First-principles data

Formula; Space group; Theory; Remark; Energy relative to the composition-weighted average of Bi2O2Te and Bi2S2Te in their I4/mmm forms [meV atom⁻¹]
Bi4SO3Te2; C222; PBEsol+D3(BJ); doubtful: it includes the strain energy of another functional's geometry; 93.86